Q: What does r2SCAN give for ordered Mg0.5Zn0.5Pd7 (P4/mmm)?
A: The ħω_p (intraband, unscreened) is 5.04 eV, the lowest of the three principal unscreened plasma energies is 4.52 eV, the LSPR quality factor −ε′/ε″ (λ = 633 nm) is 0.74, the solar absorptivity of the opaque material is 28 %, the VLT (10 nm film) is 24 % and the energy width ΔE of the hyperbolic window is 0.00 eV.

Task: estimate the r2SCAN result for Sr2Rh4InAs3 (P-4m2).
Answer: As 4s-band center vs. EF (occupied states) -11.86 eV, As 4p orbital occupancy per atom 3.7 and As 4p-band center vs. EF (occupied states) -4.14 eV

Q: What does r²SCAN+rVV10 shifted to the HSE06 gap give for SrAg2SnBr6 (R-3)?
A: The refractive index at 589 nm (E ⊥ c) is 2.17 and the c-axis refractive index at 589 nm is 2.21.

Task: estimate the r²SCAN+rVV10 result for Bi3Se4 (Cmmm).
Answer: absorption cross section per unit volume of a small sphere in water from 400 to 700 nm 9.7 μm²/μm³ and absorption cross section per unit volume of a small sphere in water from 700 to 1350 nm 8.2 μm²/μm³